{"formula": "Co at the Σ7(111) twist GB in fcc Cu", "case": "substituting on the most compressed Cu site, one solute atom per 1.16 nm²", "xc": "r2SCAN meta-GGA", "remark": "this method missed its lab check", "segregation energy from a substitutional site in bulk Cu (negative if bound) [eV]": 0.01}